Computed values

Formula  Space group  System  Method  Remark  Result
a-Si3N4 surface bearing 4.3 NH2 groups and 4.3 NH groups per nm²  -  reaction N-H* + Ru(EtCp)2 → N-Ru(EtCp)* + EtCpH (Ru(EtCp)2 = bis(ethylcyclopentadienyl)ruthenium) at a full inhibitor layer of 1,2,4-triazole (bound by triazole + NH2* → C2H2N3* + NH3; 3.4 per nm²), supercell area of 1.16 nm²  HSE06-D3(BJ)//r2SCAN+rVV10  not checked against measurements; its edge-sharing tetrahedra may be unusually reactive; one patch of a glass that a learned potential made; the slab has a lower form  transition-state energy relative to the separated reactants 2.53 eV; activation energy from the adsorbed state 3.48 eV; TS energy on the inhibited surface relative to that on the uninhibited surface, each at its best site 0.86 eV; reaction energy before product desorption, relative to the separated reactants 1.30 eV; overall reaction energy, separated reactants to separated products 2.09 eV
c-In2O3  -  Au_i  HSE06 hybrid DFT  -  distance between Au and its nearest neighbor O in the +4 charge state 2.01 Å; distance between Au and its nearest neighbor O in the +3 charge state 2.02 Å; distance between Au and its nearest neighbor O in the +2 charge state 2.01 Å; distance between Au and its nearest neighbor O in the +1 charge state 2.01 Å
free-standing (100) film of 4 cation layers cut from body-centred tetragonal (P42/mnm) AlN  -  Miller indices referred to a 5.3 × 5.3 × 3.1 Å cell, clean surface  r2SCAN+rVV10  not checked against measurements  d_1,2 (cation layers numbered from the surface, mean of both surfaces) 2.487 Å; d_2,3 (cation layers numbered from the surface, mean of both surfaces) 2.577 Å
NiSi  Pnma  free-standing 3.06 nm thick (001) film, 44 atomic layers, both faces Si-terminated and cut 0.59 Å above the next Ni layer, 300 K, current along [010]  PBEsol on rescaled r2SCAN geometries  not checked against measurements; a slightly lower magnetic state may exist  ballistic conductance per unit width for a Fermi level shift of -0.2 eV 19.0 G₀/nm; ballistic conductance per unit width for a Fermi level shift of -0.1 eV 20.1 G₀/nm; ballistic conductance per unit width for a Fermi level shift of +0.1 eV 20.5 G₀/nm; ballistic conductance per unit width for a Fermi level shift of +0.2 eV 20.7 G₀/nm